First-principles data

formula; symmetry; theory; remark; ΔE_f [eV/atom]
Au3B2; R-3c; HSE06; doubtful: it includes the strain energy of another functional's geometry; 0.60